amorphous indium-zinc oxide (1:3 In:Zn), hydroxyl's H at an O vacancy holding two H (charge +2) by HSE06 on r²SCAN geometries (remark: such values missed their lab check, which had only other elements; a learned potential made the glass) -> absolute ²H quadrupole coupling constant C_Q, averaged over 7 sites 0.249 MHz, lower end of the range of ²H C_Q magnitudes at 7 sites 0.171 MHz, ²H nuclear quadrupole coupling constant C_Q (absolute value, maximum over 7 sites) 0.297 MHz, ²H C_Q magnitude std. dev. (1σ, 7 sites) 0.047 MHz